{"compound": "TiNi5Pt5ZnAl8", "space_group": "I-4m2", "method": "PBEsol", "incompressibility [GPa]": 188}
{"compound": "WRu3", "space_group": "P63/mmc", "method": "r²SCAN", "magnetization M [Bohr magnetons per atom]": 0.00}
{"compound": "Al7BN8", "space_group": "Cm", "method": "r2SCAN+rVV10", "formation energy from the elements [eV atom⁻¹]": -1.51}
{"compound": "Zr5As3O", "space_group": "P63/mcm", "method": "PBEsol", "magnetization M [Bohr magnetons per atom]": 0.00}
{"compound": "Fe2CoRu", "space_group": "F-43m", "method": "r²SCAN", "largest local moment [Bohr magnetons]": 3.08, "saturation magnetisation μ_0M_s [T]": 2.14, "magnitude of the spin polarization at the Fermi level [%]": 34, "FM stabilisation energy against the most favourable competing order [meV per magnetic atom]": 160.7}
{"compound": "Ba2Bi", "space_group": "I4/mmm", "method": "r2SCAN+rVV10", "incompressibility [GPa]": 25}
{"compound": "Sr2O(O2)", "space_group": "I41/amd", "system": "(001) surface", "method": "r²SCAN", "surface energy per unit area [J m⁻²]": 0.36}
{"compound": "Ba16Sr7PtU8O48", "space_group": "I4/mmm", "method": "HSE06", "magnetization M [Bohr magnetons per atom]": 0.00}